Computed values

According to PBE0-D3(BJ), the gas-phase reaction MoF5(OtBu) → MoF5 + OtBu has a Mo-O distance to the leaving ligand in the reactant of 1.779 Å, a total Wiberg-Mayer bond order to the leaving ligand of 1.21, a relaxed force constant of the bond that breaks of 538 N/m, a Bader charge on the leaving ligand in the reactant of -0.26 e and an electronic dissociation energy to unrelaxed fragments of 402 kJ/mol.
At the PBE0-D3(BJ) level, the gas-phase reaction MoCl5(OMe2) → MoCl5 + Me2O shows a Mo-O distance to the leaving ligand in the reactant of 2.273 Å, a total Wiberg-Mayer bond order to the leaving ligand of 0.25, a relaxed force constant of the bond that breaks of 56 N/m, a Bader charge on the leaving ligand in the reactant of 0.08 e and an electronic dissociation energy to unrelaxed fragments of 115 kJ/mol.